{"compound": "BeCd3S4", "space_group": "I-42m", "system": "(100) surface, 11.2 Å film", "method": "HSEsol", "theoretical minimum direct energy gap [eV]": 1.667}
{"compound": "Pb1 Po1", "space_group": "Fm-3m, no. 225", "method": "HSE06", "theoretical minimum direct energy gap [eV]": 0.658}
{"compound": "Cu2SnS3", "system": "(010) film, about 11 Å thick (on the ordered crystal's own axes), with Se for the outermost S", "method": "MS0", "remark": "doubtful: the gap is so narrow that the bands may be crossed or inverted", "theoretical minimum direct energy gap [eV]": 0.134}
{"compound": "SrGeV2O8", "space_group": "C2/m", "method": "PBEsol", "theoretical minimum direct energy gap [eV]": 3.342}
{"compound": "TlCO2H", "system": "film, in (001) orientation,, about 9 Å thick, with sulfur in place of the outermost oxygen", "method": "r2SCAN", "theoretical minimum direct energy gap [eV]": 2.643}
{"compound": "As2 Mg2 Sr1", "space_group": "P-3m1, no. 164", "system": "(11-20) face, 8.8 Å thick", "method": "HSE06", "theoretical minimum direct energy gap [eV]": 1.878}
{"compound": "hexagonal K3Bi", "space_group": "P63/mmc, no. 194", "system": "(0001) face, 16.3 Å thick", "method": "r2SCAN", "theoretical minimum direct energy gap [eV]": 0.566}
{"compound": "ordered AlP0.4Sb0.6", "space_group": "R3m, no. 160", "system": "(11-20) face, 4.2 Å thick", "method": "r2SCAN", "theoretical minimum direct energy gap [eV]": 2.148}
{"compound": "Pb3 Se2 Sn2 Te3", "space_group": "R3m, no. 160", "method": "HSE06", "theoretical minimum direct energy gap [eV]": 0.602}
{"compound": "LaAs2", "space_group": "P21/c", "system": "(001) surface, 10.2 Å film", "method": "HSE06", "theoretical minimum direct energy gap [eV]": 0.929}
{"compound": "Al1 Bi1 Te3", "space_group": "P21/m, no. 11", "system": "(0 1 0) face, 4.1 Å thick", "method": "MS0", "theoretical minimum direct energy gap [eV]": 2.005}
{"compound": "Al3 As2 In1 Sb2", "space_group": "P3m1, no. 156", "system": "(11-20) face, 8.5 Å thick", "method": "HSE03", "theoretical minimum direct energy gap [eV]": 1.624}